{"formula": "CsTlAg2Br4", "sg": "I222", "xc": "PET-OMat-S (machine-learned potential)", "volume [Å³ per atom]": 39.6}
{"formula": "ordered Sc0.8Ga0.2N", "sg": "I-4m2", "xc": "PBEsol", "wavenumber of the lowest-lying optical phonon at the Brillouin zone centre (negative if imaginary) [cm⁻¹]": 103.2}
{"formula": "Pt2AgAuGa4", "sg": "Pm", "case": "+2% (010) biaxial strain, out-of-plane dimension fixed", "xc": "HSE06", "remark": "doubtful", "ΔE vs. the undeformed cell [meV atom⁻¹]": 10.51}
{"formula": "ordered PbS0.75Te0.25", "sg": "C2/m", "case": "uniaxially strained by +1.5% along [100], zero transverse strain", "xc": "r²SCAN", "electron band mass [m0]": 0.17}
{"formula": "Ag2AlGaSe4", "sg": "I-4", "xc": "HSE06", "E_onset (α = 10 μm⁻¹) [eV]": 3.265, "R at 589 nm [%]": 21.38, "index of refraction n for 589 nm light": 2.719, "Im(ñ) at 589 nm": 0.061, "index of refraction n for 193 nm light": 2.372, "Im(ñ) at 193 nm": 1.581}
{"formula": "In2Se", "sg": "Fmm2", "case": "at 3 GPa", "xc": "r²SCAN", "remark": "doubtful: it relaxed to a cell whose proportions differ from the given one's by over 8%", "DOS within ~0.2 eV of E_F [states/eV per atom]": 0.341, "average band velocity magnitude at E_F [10⁵ m/s]": 7.533}
{"formula": "TaNb6VC4", "sg": "P3m1", "xc": "r²SCAN", "formation enthalpy [eV atom⁻¹]": -0.61}
{"formula": "CrCo7", "sg": "P4/mmm", "case": "(001)-plane biaxial strain: +3%", "xc": "MEAM (force field)", "ΔE vs. the undeformed cell [meV atom⁻¹]": 15.53, "mean in-plane stress (negative in compression) [GPa]": 7.053}
{"formula": "Pb3S2Te", "sg": "C2/m", "case": "Immm site ordering", "xc": "r²SCAN", "volume [Å³ per atom]": 29.4}
{"formula": "CdZn3Se3Te", "sg": "Imm2", "xc": "HSE06", "ρ [g/cc]": 5.380, "average nearest-neighbor distance [Å]": 2.525, "lattice parameter a [Å]": 8.369, "unit cell dimension b [Å]": 8.389, "c [Å]": 11.84}
{"formula": "ordered AlP0.625As0.375", "sg": "Amm2", "case": "constrained to the Al8P5Sb3 lattice", "xc": "HSE06", "average nearest-neighbor distance [Å]": 2.469, "average of the 4 shortest interatomic distances from the As site [Å]": 2.517}
{"formula": "PuH3", "sg": "P6_3/mmc", "xc": "PBEsol+SOC", "DOS within ~0.2 eV of E_F [states/eV per atom]": 1.341, "largest single-site spin moment (m_max) [Bohr magnetons]": 4.407, "highest atom-resolved orbital moment m_L in absolute value [Bohr magnetons]": 2.725}